First-principles data

substitution of C6H6O for H2O in aqueous [Zr(OH)2(H2O)6]²⁺ to form [Zr(C6H5O)(OH)(H2O)6]²⁺, ligand, in any protonation state: phenolate by PBE0-D3(BJ)/SMD//B3LYP-D4 with no outer waters (remark: not checked against measurements, and ωB97M-V/SMD's mean absolute error on binding constants is 9.3 log units) => log_10 K (25 °C) 1.6
substitution of C9H7NO for H2O in aqueous [TiO(H2O)5]²⁺ to form [TiO(C9H7NO)(H2O)4]²⁺, ligand, in any protonation state: 8-hydroxyquinolinate by PBE0-D3(BJ)/SMD//B3LYP-D4 with no outer waters (remark: not checked against measurements, and ωB97M-V/SMD's mean absolute error on binding constants is 9.3 log units) => log_10 K (25 °C) 5.5
reaction [Ru(OH)4(H2O)2] + C2H4O2 ⇌ [Ru(C2H3O2)(OH)3(H2O)2] + H2O in aqueous solution, ligand, in any protonation state: acetate by ωB97M-V/SMD//B3LYP-D4 with no outer waters (remark: not checked against measurements, and ωB97M-V/SMD's mean absolute error on binding constants is 9.3 log units) => log_10 K (25 °C) 4.5, standard free energy of reaction (ΔG°_r, 25 °C) -25.5 kJ mol⁻¹
reaction [MoO3(OH)]⁻(aq) + C7H6O3(aq) ⇌ [MoO2(C7H4O3)(OH)(H2O)]⁻(aq), ligand, in any protonation state: salicylate by ωB97M-V/C-PCM//B3LYP-D4 with no outer waters (remark: not checked against measurements, and ωB97M-V/SMD's mean absolute error on binding constants is 9.3 log units) => log_10 K (25 °C) -0.3
the aqueous equilibrium [Sb(OH)3] + Br⁻ + H⁺ ⇌ [SbBr(OH)2(H2O)] by ωB97M-V/C-PCM//B3LYP-D4 with no outer waters and a literature proton hydration energy (remark: not checked against measurements, and ωB97M-V/SMD's mean absolute error on binding constants is 9.3 log units) => log_10 K (25 °C) 0.0
VO2(C2H4O2)(H2O)3+ + C2H4O2 = VO2(C2H4O2)2(H2O)2+ + H2O (aqueous), ligand, in any protonation state: acetate by ωB97M-V/SMD//B3LYP-D4 with 12 explicit outer waters (remark: not checked against measurements, and ωB97M-V/SMD's mean absolute error on binding constants is 2.5 log units) => log_10 K (25 °C) -2.4, standard free energy of reaction (ΔG°_r, 25 °C) 13.6 kJ mol⁻¹
the aqueous equilibrium [Si(C3H2O4)(OH)4]²⁻ + C3H4O4 ⇌ [Si(C3H2O4)2(OH)2]²⁻ + 2 H2O, ligand, in any protonation state: malonate by ωB97M-V/SMD//B3LYP-D4 with 12 explicit outer waters (remark: not checked against measurements, and ωB97M-V/SMD's mean absolute error on binding constants is 2.5 log units; a species often fell apart among outer waters) => log_10 K (25 °C) 7.8, standard free energy of reaction (ΔG°_r, 25 °C) -44.7 kJ mol⁻¹
the aqueous equilibrium [Hf(OH)4(H2O)2] + C6H6O ⇌ [Hf(C6H5O)(OH)3(H2O)2] + H2O, ligand, in any protonation state: phenolate by r²SCAN-D4/SMD//B3LYP-D4 with no outer waters (remark: not checked against measurements, and ωB97M-V/SMD's mean absolute error on binding constants is 9.3 log units) => log_10 K (25 °C) 1.1